DFT results

Within r2SCAN, Ni₂HoB₂ (110) (C2/c, monoclinic) (spin polarisation off) is found to have a γ_surf of 2.07 J/m².